clean W(110), tetrakis(dimethylamido)hafnium adsorbed on a full inhibitor layer of (dimethylamino)dimethyl(octyl)silane (bound by SiMe2(nOct)(NMe2) → SiC11H26N* + CH3*; 1.3 per nm²), less one molecule per cell,, supercell area of 1.48 nm²
functional: optB88-vdW//r²SCAN+rVV10
remark: not checked against measurements
molecular adsorption energy (negative if bound): -1.33 eV